compound, case, method, remark, result
substitutional F at the Mo site 3.1 Å below the Si-terminated (112) surface of tetragonal MoSi2, fluorine relaxes away from the ideal site, RPBE on rescaled rev-vdW-DF2 geometries, the same calculation in rev-vdW-DF2 missed its lab check on pure metals, "incorporation energy of F in place of Mo (F supplied by gaseous HF minus ½ H2, displaced atom going to crystalline Mo) 3.86 eV; energy change on moving the impurity to this site from an equivalent site 5.0 Å below the surface -0.75 eV"
Cu in place of one Mo atom 2.5 Å below the Mo(111) surface, -, rev-vdW-DF2, this method missed its lab check on pure metals, substitutional energy of Cu at the Mo site (μ_Cu and μ_Mo from the pure solids) 1.34 eV
C-substituted Rh(110) (one host atom replaced in the top layer), carbon relaxes away from the ideal site, rev-vdW-DF2, this method missed its lab check on pure metals, "substitutional incorporation energy (C supplied by gaseous CH4 minus 2 H2, displaced Rh going to crystalline Rh) 1.81 eV; energy change on moving the impurity to this site from an equivalent site 5.2 Å below the surface -1.55 eV"
I in place of one Ti atom in the top plane of the Si/Ti-terminated C54-TiSi2(131) surface, "I relaxes to an off-site position, axes chosen so that a < b < c", BEEF-vdW on rescaled rev-vdW-DF2 geometries, "the same calculation in rev-vdW-DF2 missed its lab check on pure metals; metastable, as the impurity lies lower away from the site", "incorporation energy of I in place of Ti (I supplied by gaseous HI minus ½ H2, displaced atom going to crystalline Ti) 0.30 eV"